{"compound": "(N_O + F) near the a-SiO₂/a-InGaZnO₄ interface (model 2)", "system": "1.5 Å into the amorphous InGaZnO4 from interface 1", "method": "HISS", "remark": "one site in one model; the glass itself may hold the carrier; includes a wider rearrangement of the stack; the same calculation in HSE06 missed its lab check", "0/-1 CTL referenced to the VBM of amorphous InGaZnO₄ [eV]": 3.09}
{"compound": "carbon substituting for oxygen together with added hydrogen near the amorphous Al₂O₃/amorphous InGaZnO₄ interface", "system": "0.1 Å into the amorphous InGaZnO4 from interface 2", "method": "r2SCAN", "remark": "one site in one model; a metastable level in HSE06; the glass itself may hold the carrier; the defect moves or rebonds away from this site; includes a wider rearrangement of the stack; an unsure charge correction; its depth differs with its charge; the same calculation in HSE06 missed its lab check", "+4/+3 CTL referenced to the VBM of amorphous InGaZnO₄ [eV]": 0.30}